Calculations on free-standing rs-GaN(100) (bulk space group Fm-3m, thickness of 5 cation layers) (zero adsorbate coverage) with r2SCAN+rVV10 (remark: not checked against measurements) yield a surface stress along the cell's 2.98 Å edge (positive if tensile) of 4.20 N/m, a surface stress perpendicular to the cell's 2.98 Å edge (positive if tensile) of 4.24 N/m and a magnitude of the shear surface stress along the cell's 2.98 Å edge of 0.01 N/m.